{"compound": "SbVO4", "space_group": "I41md", "system": "neutral V-on-Sb antisite, 24-atom cell, from the pure elements", "method": "r2SCAN-L", "remark": "doubtful: it includes the strain energy of another functional's geometry", "energy of formation [eV]": -3.41}